Simulation summary

- monoclinic Hg₂CdS₂Se (space group C2, no. 5), antimony-on-selenium substitution, 1 in every 4 substituted: HISS calculated largest gap near E_F 0.617 eV, calculated HOMO-LUMO energy gap ΔE_HL 0.617 eV, cell spin magnetic moment 1 Bohr magnetons, largest single-site spin moment (m_max) 0.333 Bohr magnetons
- orthorhombic BeCdSe₂ (beryllium cadmium selenide) (space group Pmn2₁, no. 31): DFT (PBEsol) calculated largest gap near E_F 1.388 eV, calculated HOMO-LUMO energy gap ΔE_HL 1.388 eV
- In5P3Sb2 (space group C2), neutral Sb vacancy, 30-atom cell: DFT-LDA calculated largest gap near E_F 0.368 eV, calculated HOMO-LUMO energy gap ΔE_HL 0.000 eV
- Cs3PoSe (space group P-6), As substituting for Po (site 2 of 2), 1 in 6: r2SCAN+D3(BJ) calculated largest gap near E_F 0.635 eV, calculated HOMO-LUMO energy gap ΔE_HL 0.000 eV
- trigonal Rb₂LiAlH₆ (rubidium lithium aluminum hydride) (space group P3̄m1, no. 164), neutral lithium-site vacancy, 60 atoms per supercell: r2SCAN+D3(BJ)-ATM calculated largest gap near E_F 2.948 eV, calculated HOMO-LUMO energy gap ΔE_HL 0.000 eV
- MgAc2O4 (space group I4/mmm), neutral Ac vacancy, 35-atom cell: hybrid DFT (HSE06) calculated largest gap near E_F 3.944 eV, calculated HOMO-LUMO energy gap ΔE_HL 0.000 eV, cell spin magnetic moment 3 Bohr magnetons, largest single-site spin moment (m_max) 0.462 Bohr magnetons
- monoclinic SnPb₄Se₂Te₃ (space group C2/m, no. 12), bismuth-on-tellurium substitution (site 2 of 2), 1 in every 9 substituted: hybrid DFT (HSE06) (remark: doubtful: the cells may differ in a second way, such as a distortion that only some of them made, so their differences needn't come from the stated change) calculated largest gap near E_F 0.632 eV
- BaTiO3 (space group Amm2), Lu substituting for Ba, 1 in 8: hybrid DFT (HSE06) calculated largest gap near E_F 3.654 eV, calculated HOMO-LUMO energy gap ΔE_HL 0.000 eV; vs observed: undoped BaTiO3 (perovskite, P4mm): band gap = 3.3 eV (approximate)
- Pt₃Se₄Te₂, bismuth-on-platinum substitution (next to 3 Se and 3 Te) in a sheet, 1 in every 9 substituted: HISS calculated largest gap near E_F 0.837 eV, cell spin magnetic moment 1 Bohr magnetons, largest single-site spin moment (m_max) 0.133 Bohr magnetons
- tetragonal Tl₃CoCl₅ (thallium cobalt chloride) (space group I4/mcm, no. 140): hybrid DFT (HSE06) calculated largest gap near E_F 3.764 eV, calculated HOMO-LUMO energy gap ΔE_HL 3.764 eV, largest single-site spin moment (m_max) 2.643 Bohr magnetons
- rhombohedral La₂Y₂Zr₃O₁₂ (lanthanum yttrium zirconium oxide) (space group R3̄, no. 148), scandium-on-lanthanum substitution, 1 in every 4 substituted: hybrid DFT (HSE06) calculated largest gap near E_F 5.571 eV, calculated HOMO-LUMO energy gap ΔE_HL 5.571 eV
- monoclinic MgBe₂Te₃ (magnesium beryllium telluride) (space group Cc, no. 9), boron-on-beryllium substitution (site 1 of 2), 1 in every 12 substituted: DD-RSH-CAM calculated largest gap near E_F 2.055 eV, calculated HOMO-LUMO energy gap ΔE_HL 0.000 eV